Simulation summary

β-Ga2O3 (space group C2/m), Fe on Ga's site next to Li on Ga's site, charge -1, spin 2, on the Ga site with 4 O at a mean 1.84 Å and the Ga site with 6 O at a mean 2.00 Å, about C1 symmetry, nucleus: O with 3 Ga at 1.86 to 2.07 Å and 1 Fe at 2.12 Å, 2.12 Å from the atom with the most spin
functional: PBEsol on HSE06 geometries
¹⁷O A<sub>iso</sub>: -11.2 MHz
¹⁷O anisotropic hfi parameter (A∥ − a)/2: -2.90 MHz
quadrupolar coupling constant χ of oxygen-17: -2.29 MHz
Voronoi spin population of the atom: 0.068 electrons

rutile (TiO<sub>2</sub>), point defect Pd<sub>Ti</sub>, charge +1, spin 1/2, about C1 symmetry, nucleus: O with 3 Ti at 1.92 to 2.03 Å, 2.74 Å from the atom with the most spin, mean of 2 alike
functional: r2SCAN on HSE06 geometries
remark: a lower, rearranged state exists; in a test radical the isotropic part was over 25% off the all-electron value
¹⁷O A<sub>iso</sub>: -6.60 MHz
¹⁷O anisotropic hfi parameter (A∥ − a)/2: -5.93 MHz

monoclinic ZrO<sub>2</sub> (space group P2<sub>1</sub>/c, no. 14), Cl<sub>O</sub>-N<sub>O</sub> associate, charge +3, spin 1/2, on the O site with 3 Zr at a mean 2.09 Å and the O site with 3 Zr at a mean 2.09 Å, about C1 symmetry, nucleus: O with 3 Zr at 2.07 to 2.14 Å, 2.7 Å from the atom with the most spin
functional: DFT-HSE06
¹⁷O A<sub>iso</sub>: -9.22 MHz
¹⁷O anisotropic hfi parameter (A∥ − a)/2: -4.90 MHz
quadrupolar coupling constant χ of oxygen-17: -1.03 MHz
quadrupolar asymmetry parameter η<sub>Q</sub>: 0.35
Voronoi spin population of the atom: 0.028 electrons
l = 0 projected spin population in the atom's PAW sphere: 0.001 electrons

rutile SnO2 (space group P42/mnm), Cr on Sn's site, charge -1, spin 3/2, about D2h symmetry, nucleus: O with 3 Sn at 2.06 to 2.07 Å, 4.27 Å from the atom with the most spin, mean of 8 alike
functional: DFT-HSE06
¹⁷O A<sub>iso</sub>: -0.28 MHz
¹⁷O anisotropic hfi parameter (A∥ − a)/2: -0.16 MHz
quadrupolar coupling constant χ of oxygen-17: 6.61 MHz
quadrupolar asymmetry parameter η<sub>Q</sub>: 0.08
Voronoi spin population of the atom: 0.001 electrons

α-quartz SiO2 (space group P3221), Al on Si's site next to interstitial K, charge +1, spin 1/2, about C1 symmetry, nucleus: O with 2 Si at 1.61 to 1.62 Å, 2.56 Å from the atom with the most spin
functional: DD-PBE0 on HSE06 geometries
remark: HSE06, which gave the structure, may spread the hole too far
¹⁷O A<sub>iso</sub>: -13.2 MHz
¹⁷O anisotropic hfi parameter (A∥ − a)/2: -7.41 MHz
quadrupolar coupling constant χ of oxygen-17: -5.30 MHz
Voronoi spin population of the atom: 0.038 electrons

hafnon (HfSiO<sub>4</sub>), Ti<sub>Hf</sub>-V<sub>O</sub> associate, charge -2, spin 1, about Cs symmetry, nucleus: O with 1 Si at 1.61 Å, 1 Hf at 2.06 Å and 1 Ti at 2.27 Å, 2.27 Å from the atom with the most spin, mean of 2 alike
functional: DD-PBE0 on HSE06 geometries
¹⁷O A<sub>iso</sub>: -1.28 MHz
¹⁷O anisotropic hfi parameter (A∥ − a)/2: -1.22 MHz
quadrupolar coupling constant χ of oxygen-17: -3.35 MHz
Voronoi spin population of the atom: 0.029 electrons

HfO2 (space group Pca21), Sc on Hf's site, charge +1, spin 1, about C1 symmetry, nucleus: O with 1 Sc at 2.15 Å and 2 Hf at 2.23 to 2.25 Å, with the most spin, mean of 2 alike
functional: r2SCAN on HSE06 geometries
remark: a lower, rearranged state exists; the electron may be partly the host's own; in a test radical the isotropic part was over 25% off the all-electron value
¹⁷O A<sub>iso</sub>: -43.6 MHz
¹⁷O anisotropic hfi parameter (A∥ − a)/2: -53.6 MHz

α-quartz GeO2 (space group P3121), Al on Ge's site next to Si on Ge's site, charge +1, spin 1, about C1 symmetry, nucleus: O with 1 Al at 1.68 Å and 1 Ge at 1.73 Å, 2.95 Å from the atom with the most spin
functional: PBEsol on HSE06 geometries
¹⁷O A<sub>iso</sub>: -6.21 MHz
¹⁷O anisotropic hfi parameter (A∥ − a)/2: -9.73 MHz
quadrupolar coupling constant χ of oxygen-17: -4.58 MHz
Voronoi spin population of the atom: 0.183 electrons

4H-SiC (space group P63mc), O on C's site next to Ti on Si's site, 4H polytype, charge +1, spin 1/2, on the hexagonal site of C and the quasi-cubic site of Si, about Cs symmetry, nucleus: O with 3 Si at 1.90 to 1.92 Å and 1 Ti at 2.13 Å, part of the defect, 2.13 Å from the atom with the most spin
functional: r2SCAN on HSE06 geometries
remark: in a test radical the isotropic part was over 25% off the all-electron value
¹⁷O A<sub>iso</sub>: -7.85 MHz
¹⁷O anisotropic hfi parameter (A∥ − a)/2: -2.85 MHz

Mg1 O1 (space group Fm-3m, no. 225), F<sub>O</sub>-Ti<sub>Mg</sub> associate, charge 0, spin 3/2, about Cs symmetry, nucleus: O with 6 Mg at 2.09 to 2.11 Å, 3.58 Å from the atom with the most spin
functional: DFT-HSE06
¹⁷O A<sub>iso</sub>: -17.1 MHz
¹⁷O anisotropic hfi parameter (A∥ − a)/2: -1.23 MHz
quadrupolar coupling constant χ of oxygen-17: 0.27 MHz
quadrupolar asymmetry parameter η<sub>Q</sub>: 0.31
Voronoi spin population of the atom: 0.033 electrons
l = 0 projected spin population in the atom's PAW sphere: 0.005 electrons

α-Al<sub>2</sub>O<sub>3</sub>, point defect Os<sub>Al</sub>, charge +3, spin 1, about C1 symmetry, nucleus: O with 1 Os at 1.94 Å and 3 Al at 1.94 to 2.15 Å, 1.94 Å from the atom with the most spin
functional: DFT-HSE06
¹⁷O A<sub>iso</sub>: -2.91 MHz
¹⁷O anisotropic hfi parameter (A∥ − a)/2: -5.37 MHz
quadrupolar coupling constant χ of oxygen-17: 3.69 MHz
quadrupolar asymmetry parameter η<sub>Q</sub>: 0.73
Voronoi spin population of the atom: 0.066 electrons
l = 0 projected spin population in the atom's PAW sphere: 0.001 electrons

wurtzite ZnO (space group P63mc), Ag on Zn's site next to Mg on Zn's site, charge +1, spin 1, about C1 symmetry, nucleus: O with 3 Zn at 1.96 to 2.01 Å and 1 Ag at 2.08 Å, 2.08 Å from the atom with the most spin
functional: PBEsol on HSE06 geometries
¹⁷O A<sub>iso</sub>: -6.67 MHz
¹⁷O anisotropic hfi parameter (A∥ − a)/2: -9.72 MHz
quadrupolar coupling constant χ of oxygen-17: -1.51 MHz
Voronoi spin population of the atom: 0.175 electrons